Simulation summary

| crystal | case | theory | saddle-point distance R(Si···N) of the bond formed in the reaction [angstrom] | saddle-point distance R(H···N) of the bond formed in the reaction [angstrom] | H–H separation in the transition state (bond formed in the reaction) [angstrom] | transition-state N-H bond length, shorter of the two bonds broken [angstrom] | transition-state N-H bond length, longer of the two bonds broken [angstrom] | TS bond length of the scissile Si-H bond [angstrom] |
|---|---|---|---|---|---|---|---|---|
| β-Si₃N₄(0001) slab with 6.0 NH₂ and 6.0 NH surface sites per nm² | reaction N-SiH2Me* + NH3 → N-SiHMe(NH2)* + H2 (co-reactant's ligand exchange; following N-H* + SiH3Me → N-SiH2Me* + H2; the grafted Si is bonded to one NH of the surface), 1.50 nm² cell | r²SCAN+rVV10 | 1.82 | 1.04 | 1.85 | 1.03 | 2.04 | 1.62 |